First-principles data

At the RPBE level, B3 beryllium sulfide (remark: without LO-TO splitting) shows a highest Γ-point phonon frequency of 543 1/cm.
According to LDA, InB5P6 (Amm2, no. 38) has a DOS near EF (about ±0.4 eV) of 0.100 states/eV per atom.
According to LDA, CoSr2LiN2 (P4_2/mnm, no. 136) (magnetic ordering: ferromagnetic) has a highest spin moment of any atom of 1.453 Bohr magnetons.
At the GW (G0W0 from PBE) level, KCsF2 (P4/mmm, no. 123) (in the CsRbF2 lattice) shows a calculated Eg (direct) of 8.136 eV.
According to PBE, W3MoO12 (P4) (-2% biaxial strain in the (001) plane) (remark: doubtful) has a lattice parameter c of 8.221 angstrom, a min. W–1NN distance of 1.733 angstrom and an εzz (z normal to the (001) plane) of 1.219 %.
At the PBE level, AgScTe2 (I-42d) (at 1 GPa) shows a cell volume per atom of 33.7 Å³ per atom.
At the PBE level, Pt6GeSi2 (P-6) shows a cell volume per atom of 15.2 Å³ per atom.
At the AM05 level, Al2YLuO6 (Imm2, no. 44) shows an electron effective mass m* of 0.78 m₀.
According to MS2, SnGeS2 (Pmc2_1, no. 26) has a hole effective mass (harmonic mean over directions) of 0.538 m₀.
According to PBEsol, Bi2O2Se (I4/mmm) (on the lattice of Y2O2Se) has a ⟨dNN⟩ of 2.461 angstrom and an average distance from the Bi site to its 4 nearest neighbors of 2.283 angstrom.
According to rigid-ion Morse (force field), ZnCa4O5 (I4/mmm, no. 139) (+1.6% uniaxial deformation along [001], cell otherwise fixed) has an elastic strain energy of 2.577 meV/atom and a σ (uniaxial, tension positive) of 3.867 GPa.
At the PBEsol level, TaTi3Ge4Si4 (C2) shows a ΔEf of -0.55 eV/atom.
At the HSE06@PBE level, CdMgS2 (R-3m, no. 166) (at 8 GPa) shows a calculated Eg (direct) of 2.699 eV.
According to r2SCAN, a sheet of ReSSe (remark: doubtful) has a work function of 4.17 eV.
At the PBE level, BAlSb2 (R3m, no. 160) shows an elastic tensor component C44 of 36.31 GPa, a Poisson's ratio from the Hill-averaged bulk and shear moduli of 0.232, a HV (empirical estimate) of 6.094 GPa, an isotropic aggregate VP of 4.886 km/s, an isotropic aggregate VS of 2.888 km/s and a Debye temperature from elastic constants of 329.6 K.
According to PBEsol, Hf4C3N (R-3m, no. 166) (+1.2% biaxial strain parallel to (11-20)) has a cell volume per atom of 12.2 Å³ per atom.
At the PBEsol level, HgZnSe2 (P3m1) shows a cell volume per atom of 25.6 Å³ per atom.
Experiment gives HgGa2S4 (I-4) a smallest direct gap of 2.84 eV. According to HSE06@PBE, mercury thiogallate (Ama2, no. 40) has a calculated Eg (direct) of 1.614 eV.
Experimentally, TiO2 (rutile, P42/mnm) has a highest zone-centre phonon of 24.78 THz (B2g mode, Raman scattering). At the PBE level, titanium dioxide (P6_222, no. 180) (remark: without LO-TO splitting) shows a highest Γ-point phonon frequency of 953 1/cm.
According to PBEsol, AlYN2 (R-3m, no. 166) has a cell volume per atom of 11.3 Å³ per atom.
According to PBE, Ta2MoOs (Fm-3m) (+1.5% biaxial strain in the (001) plane) has a lowest zone-centre optic mode frequency (negative when imaginary) of 148.0 1/cm.
At the PBE level, Al6As5Sb (P3m1, no. 156) (-0.5% biaxial strain parallel to (0001)) shows a cell volume per atom of 24.4 Å³ per atom.
According to r2SCAN, Zr3Ge3N8 (R3) (+2% biaxial strain in the (0001) plane) (remark: doubtful) has an electron effective mass m* of 1.22 m₀.
At the r2SCAN level, ScLuF6 (P2/m) (on the lattice of YLuF6) shows a calculated energy band gap of 5.36 eV.